Simulation summary

With DFT (PBEsol), we obtain for a (010) slab of Bi4S5Se (space group C2/m, no. 12) (6.1 Å film) a surface energy of 0.4 J/m2.
Calculations on ThSi2-type yttrium disilicide with r2SCAN-L yield a density of states within about 0.2 eV of the Fermi level of 0.424 states/eV per atom.
With vdW-DF3-opt1, we obtain for W incorporated on the Hf sublattice in CaHfCu4Al2 (space group P-6m2, no. 187) (1 in 4) (remark: doubtful: it includes the strain energy of another functional's geometry) a substitution energy of 2.1 eV.
With PET-MAD-S 1.6 (machine-learned potential), we obtain for In4SeS (space group Pm) an energy of mixing from In2Se and In2S in the Cmcm structure of 4.924 meV/atom.
Calculations on a neutral Se vacancy (site 8 of 8) in Zr2SnPtSe8 (space group P3m1) (36-atom cell, from the pure elements) with MS-PBEl (remark: doubtful: it includes the strain energy of another functional's geometry) yield a formation energy of 1.9 eV.
With rVV10, we obtain for a neutral Se vacancy (site 4 of 4) in Sn2PtS2Se4 (space group P3m1) (36-atom cell, from the pure elements) a formation energy of 1.0 eV.
With HSE06 hybrid DFT, we obtain for CuAgCdI4 (space group C2, no. 5) a calculated band gap of 2.7 eV.
With r2SCAN+D4, we obtain for Ba2AuN (space group R3m, no. 160) an electron effective mass of 0.45 m_e.
Calculations on a neutral vacant C site in Ti4CSb2P (space group P-3m1, no. 164) (32-atom cell, from the pure elements) with r2SCAN meta-GGA yield a formation energy of 2.7 eV.
With HSE06 hybrid DFT, we obtain for As incorporated on the S sublattice (next to 4 Ag and 2 Y) in CaYAgS3 (space group C2/m, no. 12) (1 in 18) (remark: doubtful: it includes the strain energy of another functional's geometry) a substitution energy of 2.2 eV.
With N12, we obtain for a (10-10) slab of Rh2Ga2Ge (space group P-3m1, no. 164) (10.7 Å film) a work function of 4.2 eV.
Calculations on a (100) slab of LaPd4Sn2 (space group P42/mnm, no. 136) (8.0 Å film) with HSE06 hybrid DFT yield a calculated band gap of 0.0 eV.
With HSE12s, we obtain for a (100) slab of TiTa2NbC4 (space group I-4m2, no. 119) (11.0 Å film) (remark: doubtful: it includes the strain energy of another functional's geometry) a surface energy of 1.8 J/m2.
With r2SCAN meta-GGA, we obtain for a (100) slab of zirconium monosulfide (ZrS) (space group P4/nmm, no. 129) (16.1 Å film) a mean distance to the nearest neighbour of 2.578 Å, a distance between the film's outermost nuclei of 14.81 Å and a shortest distance between two atoms of 2.499 Å.
Calculations on Si incorporated on the Ge sublattice in Sc4Ge2O (space group I4/mmm, no. 139) (1 in 10) with HSE06 hybrid DFT (remark: doubtful: the cells may differ in a second way, such as a distortion that only some of them made, so their differences needn't come from the stated change) yield a density of states within about 0.4 eV of the Fermi level of 0.614 states/eV per atom.
With DFT (PBEsol), we obtain for P incorporated on the Sn sublattice in cubic barium stannate (space group Pm-3m, no. 221) (1 in 8) a lattice constant a of 4.144 Å, a mean distance from the doped site to its 6 nearest neighbours of 1.941 Å and a change in volume per atom of 1.585 %.